First-principles data

SrO3 in Aea2
functional: DFT (r2SCAN)
enthalpy of formation: -1.51 eV per atom

Er3Cu4Si4 in Immm
functional: DFT (r2SCAN)
enthalpy of formation: -0.69 eV per atom